Simulation summary

Formula & Symmetry & Case & Functional & Result \\
\hline
titanium disilicide (TiSi$_2$) & - & (001) thin film, ca. 9 Å thick, outermost titanium exchanged for zirconium & DFT-PBE & mean nearest-neighbour distance 2.564 angstrom; height difference Δz between the highest and lowest atoms 6.865 angstrom; substituent–host nearest-neighbor distance in the film 2.736 angstrom \\
rhombohedral Au-Cu compound Au$_6$Cu & R-3m & (11-20) surface plane, 5.8 Å slab & DFT-PBE & mean nearest-neighbour distance 2.699 angstrom; slab thickness between the outermost nuclei 4.146 angstrom; shortest interatomic contact 2.548 angstrom \\
trigonal ordered Ga$_{0.5}$Al$_{0.5}$N & P3m1 & (11-20) surface plane, 7.9 Å slab & DFT-PBE & mean nearest-neighbour distance 1.872 angstrom; slab thickness between the outermost nuclei 6.459 angstrom; shortest interatomic contact 1.803 angstrom \\
orthorhombic Ti$_3$CN$_2$ & Immm & (010) surface plane, 4.2 Å slab & DFT-PBEsol & mean nearest-neighbour distance 2.048 angstrom; slab thickness between the outermost nuclei 2.251 angstrom; shortest interatomic contact 2.037 angstrom \\
hcp Rh & P63/mmc & (0001) surface, 15.2 Å film & DFT-PBEsol & mean nearest-neighbour distance 2.655 angstrom; slab thickness between the outermost nuclei 12.94 angstrom; shortest interatomic contact 2.645 angstrom \\
orthorhombic Ca-In compound Ca$_2$In & Pnma & (010) surface plane, 5.3 Å slab & DFT-PBEsol & mean nearest-neighbour distance 3.223 angstrom; slab thickness between the outermost nuclei 3.578 angstrom; shortest interatomic contact 3.182 angstrom \\
MgZnO2 & - & (110) film, about 8 Å thick ({100} on the underlying cubic axes), with Hg for the outermost Zn & DFT-PBEsol & mean nearest-neighbour distance 2.088 angstrom; height difference Δz between the highest and lowest atoms 7.889 angstrom; substituent–host nearest-neighbor distance in the film 2.174 angstrom \\
orthorhombic Nb-Rh-Ga compound Nb$_2$RhGa & Pmmm & (110) surface plane, 9.3 Å slab & DFT-PBEsol & mean nearest-neighbour distance 2.685 angstrom; slab thickness between the outermost nuclei 7.594 angstrom; shortest interatomic contact 2.645 angstrom \\
MoB-type tungsten monoboride & - & (110) surface plane, 6.6 Å slab & DFT-r2SCAN & mean nearest-neighbour distance 2.012 angstrom; slab thickness between the outermost nuclei 5.420 angstrom; shortest interatomic contact 1.779 angstrom \\
tetragonal ordered In$_{0.25}$Al$_{0.75}$As & I4/mmm & (100) surface plane, 10.7 Å slab & DFT-PBEsol & mean nearest-neighbour distance 2.594 angstrom; slab thickness between the outermost nuclei 8.515 angstrom; shortest interatomic contact 2.537 angstrom \\
HfTiN2 & P-6m2 & (11-20) surface, 9.1 Å film & DFT-PBEsol & mean nearest-neighbour distance 2.079 angstrom; slab thickness between the outermost nuclei 7.606 angstrom; shortest interatomic contact 1.954 angstrom \\
trigonal TlAlPAs & P3m1 & (11-20) surface plane, 6.2 Å slab & DFT-PBEsol & mean nearest-neighbour distance 2.429 angstrom; slab thickness between the outermost nuclei 4.649 angstrom; shortest interatomic contact 2.321 angstrom \\
rhombohedral platinum cobalt oxide PtCoO$_2$ & R-3m & (11-20) surface plane, 8.4 Å slab & DFT-PBEsol & mean nearest-neighbour distance 1.890 angstrom; slab thickness between the outermost nuclei 7.001 angstrom; shortest interatomic contact 1.836 angstrom \\
monoclinic ordered WS$_{1.5}$Se$_{0.5}$ & Cm & free-standing 2D crystal, N = 2 layers & PBE+D3(BJ) & mean nearest-neighbour distance 2.427 angstrom; height difference Δz between the highest and lowest atoms 9.706 angstrom; mean layer spacing 6.179 angstrom \\
tetragonal strontium magnesium tungstate (Sr$_2$MgWO$_6$) & I4/m & (100) surface plane, 5.6 Å slab & DFT-PBE & mean nearest-neighbour distance 1.966 angstrom; slab thickness between the outermost nuclei 5.175 angstrom; shortest interatomic contact 1.804 angstrom \\
rhombohedral indium gallium selenide InGaSe$_3$ & R3m & free-standing 2D crystal, thickness 1 layer & PBE+D3(BJ) & mean nearest-neighbour distance 2.504 angstrom; height difference Δz between the highest and lowest atoms 6.527 angstrom; unit-cell edge length a 3.934 angstrom \\